According to HSE06, Ni on Zr's site in ZrO2 (P42/nmc) has a d_min(Ni–O), q = +1 of 1.87 Å and an off-centre displacement of the Ni atom at charge +1 of 0.27 Å.
According to DD-RSH-CAM, a Ni interstitial in rhombohedral LaAlO3 has a d_min(Ni–O), q = +4 of 1.83 Å, a d_min(Ni–O), q = +2 of 1.83 Å and a d_min(Ni–O), q = +1 of 1.96 Å.
According to HSE06, Ni substituting for Ti in tetragonal BaTiO3 (remark: the perfect host is probably unstable at 0 K; this charge state isn't settled) has a d_min(Ni–O), q = +2 of 1.81 Å and an off-centre displacement of the Ni atom at charge +2 of 0.45 Å.